- Sc3ZnN (space group Cmcm): r2SCAN lattice constant a 3.295 Å, lattice constant b 11.80 Å, lattice constant c 8.745 Å, density 4.184 g/cm³, mean distance to the nearest neighbour 2.366 Å, shortest distance between two atoms 2.235 Å
- PtAu2Zn (space group P4mm): r2SCAN lattice constant a 2.890 Å, lattice constant c 7.616 Å
- Ga3Al5As4Sb4 (space group R3m), Si substituting for Sb (site 4 of 4), 1 in 12: SevenNet-0 (machine-learned potential) substitution energy 0.66 eV
- Nb3Se4 (space group P6_3/m): optB86b-vdW density of states within about 0.4 eV of the Fermi level 0.409 states/eV per atom